Simulation summary

Task: estimate the hybrid DFT (HSE06) result for the (110) Fe₂Co surface (space group I4/mmm) (9.9 Å film) (remark: doubtful: it includes the strain energy of another functional's geometry).
Answer: γ_surf 2.6 J m-2

Q: What does DFT-PBEsol give for Sb substituting for Cr (6-fold site) in Cr3GaC2 (space group P63/mmc) (1 in 24) (remark: doubtful)?
A: The substitutional energy is 7.2 eV.

Task: estimate the PBEsol+DMFT result for a neutral missing Pt atom in Fe₂Co₃Pt (space group P4/mmm) (24-atom cell).
Answer: maximum long-time d-shell magnetic moment in the paramagnetic phase 2.582 μB and maximum instantaneous local moment of a d shell 2.799 μB

Q: What does DFT-PBEsol give for a neutral interstitial Cu atom in NaBaGaF₆ (space group P312) (27-atom cell, from the pure elements)?
A: The defect formation energy is 3.1 eV.

As measured, WSi2 (hexagonal, P6222) has a band gap of 0.4 eV (film, from temperature dependence of resistivity, resistivity versus temperature).
Task: estimate the hybrid DFT (HSE06) result for hexagonal WSi₂ (space group P6₂22).
Answer: calculated largest energy gap near the Fermi level 0.450 eV and calculated energy of the lowest unoccupied state relative to the highest occupied state 0.450 eV

Q: What does PET-OMat-S (machine-learned potential) give for CoPd₂ (space group C2/m)?
A: The atomic volume is 14 Å3/atom.

Task: estimate the hybrid DFT (HSE06) result for the (11-20) CoPtNiAl surface (space group R3m) (4.0 Å film).
Answer: calculated electronic band gap 0.0 eV

Task: estimate the DFT-PBEsol result for Mg₂CdHgSe₄ (space group I-42m).
Answer: Hill shear modulus 14.67 GPa, VRH-averaged elastic modulus E 40.02 GPa, elastic stiffness constant C11 61.78 GPa and elastic stiffness constant C12 44.48 GPa

Task: estimate the HSE06+D3(BJ) result for a Bi substitutional on Te (site 1 of 2) in In₄Te₂SeS (space group R3m) (1 in 8) (remark: doubtful).
Answer: calculated largest energy gap near the Fermi level 0.457 eV, net spin magnetic moment per cell 0.000 μB and largest atomic spin magnetic moment 0.000 μB

Task: estimate the MS-B86bl result for the (100) ordered GaP₀.₆Sb₀.₄ surface (space group Imm2) (8.1 Å film) (remark: doubtful: it includes the strain energy of another functional's geometry).
Answer: γ_surf 0.5 J m-2

Q: What does r2SCAN+SOC give for Zr₃Au₂In (space group P4/mmm)?
A: The mean density of states in a window of roughly ±0.4 eV centred on E_F is 0.853 states/eV per atom.

Task: estimate the r2SCAN+SOC result for a sheet of ZrSnS4 (space group Cm) (4 layers).
Answer: CBM depth below vacuum 6.2 eV

Task: estimate the hybrid DFT (HSE06) result for the (110) MgPd₂Cu surface (space group Fm-3m) (4.3 Å film).
Answer: mean density of states in a window of roughly ±0.2 eV centred on E_F 0.220 states/eV per atom

Task: estimate the DFT-PBEsol result for La₂Ag₄InGa₃ (space group P-4m2).
Answer: mean density of states in a window of roughly ±0.4 eV centred on E_F 0.613 states/eV per atom

Q: What does DFT-PBEsol give for a neutral missing O atom (next to 2 Ru) in VRuMo₂O₁₀ (space group P4) (28-atom cell)?
A: The mean density of states in a window of roughly ±0.4 eV centred on E_F is 0.334 states/eV per atom, the degree of spin polarisation around E_F is 35.71 %, the net spin magnetic moment per cell is 2.767 μB and the largest atomic spin magnetic moment is 0.508 μB.

Task: estimate the hybrid DFT (HSE06) result for a neutral He interstitial in YbB2 (space group P6/mmm) (54-atom cell, B-rich) (remark: doubtful: it includes the strain energy of another functional's geometry).
Answer: defect formation energy 2.3 eV

Q: What does DFT (r2SCAN) give for Zr₆N (space group C2/m)?
A: The mean density of states in a window of roughly ±0.4 eV centred on E_F is 0.817 states/eV per atom.

Task: estimate the mBEEF result for Ru substituting for Rh in Hf3RhCu2Al3 (space group P31m) (1 in 6) (remark: doubtful: it includes the strain energy of another functional's geometry).
Answer: substitutional energy 1.1 eV

Q: What does HSE03 give for the (10-10) LaScNi₂Sn₂ surface (space group P-3m1) (7.6 Å film)?
A: The calculated electronic band gap is 0.0 eV.

Q: What does DFT (r2SCAN) give for a Cu substitutional on Rh in TaRh₂Zn (space group I4/mmm) (1 in 16)?
A: The substitutional energy is 1.7 eV.

Task: estimate the hybrid DFT (HSE06) result for a P substitutional on Se (site 3 of 5) in Ti₃Se₅ (space group P-1) (1 in 20).
Answer: mean density of states in a window of roughly ±0.4 eV centred on E_F 0.362 states/eV per atom

Q: What does DFT (r2SCAN) give for a Pb substitutional on Ag in TiMo₅IrAg (space group Pmm2) (1 in 4)?
A: The a-axis length is 5.014 angstrom, the unit-cell parameter b is 5.041 angstrom, the lattice parameter c is 4.995 angstrom, the average distance from the dopant site to its 12 nearest neighbors is 2.864 angstrom and the relative change in volume per atom is 1.046 %.

Task: estimate the DFT (r2SCAN) result for the (11-20) BeHgZn₂S₄ surface (space group R3m) (9.4 Å film).
Answer: γ_surf 0.3 J m-2

Q: What does GAM give for Co2PtPd (space group P4/nmm)?
A: The mean density of states in a window of roughly ±0.2 eV centred on E_F is 0.987 states/eV per atom, the degree of spin polarisation around E_F is -71.38 % and the largest atomic spin magnetic moment is 2.096 μB.

Q: What does hybrid DFT (HSE06) give for the (100) MnCo₃ surface (space group I4/mmm) (3.5 Å film)?
A: The net magnetic moment μ is 2.5 μB/atom.

Q: What does r2SCAN+D3(BJ) give for a sheet of V₂SnPt₂Se₁₀ (space group Cm) (1 layer)?
A: The average nearest-neighbor distance ⟨d_NN⟩ is 2.504 angstrom, the out-of-plane distance between the outermost atoms is 3.208 angstrom, the a-axis length is 3.584 angstrom and the unit-cell parameter b is 31.43 angstrom.

Q: What does PET-MAD-S 1.6 (machine-learned potential) give for HfNb₂MoC₄ (space group C2/m) (remark: without LO-TO splitting)?
A: The highest Γ-point phonon frequency is 673 1/cm.

Q: What does DFT (r2SCAN) give for Na3NbSe4 (space group I-43m)?
A: The CBM effective mass is 0.97 mₑ.

Q: What does DFT (LDA) give for a neutral Zr vacancy (next to 3 C and 2 O) in Zr8C4O3 (space group C2/m) (30-atom cell)?
A: The mean density of states in a window of roughly ±0.4 eV centred on E_F is 0.308 states/eV per atom.

Q: What does PET-OMat-S (machine-learned potential) give for Co₃Ni₄ (space group I4/mmm)?
A: The bulk modulus B is 187 GPa.

Task: estimate the DFT (r2SCAN) result for Ti₈Mn₂Co₅Rh (space group I4/mmm) (remark: doubtful).
Answer: net magnetic moment μ 0.3 μB/atom

Q: What does TASK give for a sheet of GeAs₂Te₄ (space group R-3m) (2 layers)?
A: The calculated smallest direct gap is 0.625 eV.